Simulation summary

- Si_2O≡Si• dangling bond with added OH, near the SiO₂/Si(001) interface, 1.3 Å into the Si from interface 1: hybrid DFT (HSE06) (remark: one site in one model; the site was built around H, so may be tight; a lower structure may be missing; its depth differs with its charge; not checked against measurements) ΔE_pass vs. O₂ and H₂ molecules, Fermi level at the Si midgap (exothermic < 0) -4.77 eV, passivation energy with H₂O, releasing 1/2 H₂ (negative if exothermic, Fermi level at Si midgap) -2.15 eV